Simulation summary

| compound | space group | system | method | remark | result | experimental value |
|---|---|---|---|---|---|---|
| Ru7Co3 | P-6m2 | - | PBEsol+DMFT | - | largest lasting moment of a d shell in the paramagnet 0.567 μB; largest instantaneous moment of a d shell 1.606 μB | - |
| La5Ga2 | Ibam | (010) surface, 15.0 Å film | HSE12s | - | work function 2.6 eV | - |
| FrICl2 | R-3m | - | PET-MAD-S 1.6+D3(BJ) (machine-learned potential) | - | lowest optical phonon at the zone centre (negative if imaginary) 57.74 cm⁻¹ | - |
| Sc5BiSe4 | Immm | (100) surface, 7.8 Å film | r2SCAN | - | surface energy 0.8 J/m2 | - |
| CdHgZn2S4 | I-4 | neutral Hg vacancy, 32-atom cell | PBEsol | doubtful: the moment doesn't fit the electron count, so bands are partly filled on this k-mesh | net spin moment of the cell 0.946 μB; largest spin moment on one atom 0.120 μB | - |
| YNi2Al3 | P6/mmm | Si substituting for Al (site 1 of 2), 1 in 18 | LDA | doubtful: it includes the strain energy of another functional's geometry | substitution energy -0.1 eV | - |
| chalcopyrite zinc tin arsenide | I-42d | - | r2SCAN+rVV10 | - | calculated widest gap near the Fermi level 0.302 eV; calculated gap between filled and empty levels 0.302 eV | band gap 0.73 eV (chalcopyrite, 300 K) |
| Cu2SnBr6 | - | neutral Br vacancy in a sheet, 36-atom cell | r2SCAN | - | net spin moment of the cell 1 μB; largest spin moment on one atom 0.159 μB | - |
| Mg2HfZn3 | P4/mmm | (110) surface, 8.9 Å film | PBEsol | - | work function 3.9 eV | - |
| Ag2HgSnS3Se | Cm | P_S (site 1 of 2), 1 in 12 | HSE06 | - | calculated widest gap near the Fermi level 0.655 eV; calculated gap between filled and empty levels 0.655 eV; net spin moment of the cell 1 μB; largest spin moment on one atom 0.359 μB | - |
| MnNiSe3 | R-3 | - | mBEEF | not the ground state; doubtful: it includes the strain energy of another functional's geometry | energy of formation -0.3 eV/atom | - |
| MgZn3S4 | P-43m | Au_Zn, 1 in 12 | r2SCAN | - | lattice constant a 5.473 Å; mean distance from the doped site to its 4 nearest neighbours 2.472 Å; change in volume per atom 0.828 % | - |
| NbV2C2 | R-3m | - | r2SCAN | - | bulk modulus 244 GPa | - |
| ErFe2Si2 | I4/mmm | - | HSE06 | - | density of states within about 0.4 eV of the Fermi level 0.265 states/eV per atom; spin polarisation near the Fermi level -9.91 %; largest spin moment on one atom 2.992 μB | - |
| Y6Pd3In22Sn2 | P2 | middle pair | PBEsol | - | density of states within about 0.4 eV of the Fermi level 0.397 states/eV per atom; interaction energy of the pair (negative for attraction) 0.246 eV | - |
| VMn2Al5 | I4/mmm | (100) surface, 7.6 Å film | r2SCAN | doubtful | net moment 0.8 μB/atom | - |
| LaYBiTe | R3m | - | PBEsol | - | energy of formation -1.3 eV/atom | - |
| Ti3Mo2Al | P4/mmm | Al_Mo^0, 24-atom cell, from the pure elements | r2SCAN | - | defect formation energy -1.1 eV | - |
| orthorhombic SrCuO2 | - | Mg_Cu, 1 in 8 | PBEsol | - | density of states within about 0.4 eV of the Fermi level 0.211 states/eV per atom | - |
| SnPtS4 | P2/m | - | r2SCAN+D3(BJ)-ATM+SOC | - | volume 21 Å³/atom | - |
| Ca2Ir2O7 | I41/amd | - | PBEsol | - | density of states within about 0.4 eV of the Fermi level 0.649 states/eV per atom | - |
| Li2ThBr6 | P-31m | 2D sheet, 1 layer | HSE06+D3(BJ) | doubtful: the k-points may have missed a band edge, or a crossing of bands | electron affinity 2.7 eV | - |
| Sr2Ca2Mg | I4/mmm | - | PBEsol | without LO-TO splitting | top optical phonon 171 cm-1 | - |
| TiPdPb | F-43m | Ti_Pd^0, 24-atom cell | r2SCAN | - | mean outward shift of the defect site's first shell of neighbours 0.038 Å; largest shift of a host atom 0.079 Å | - |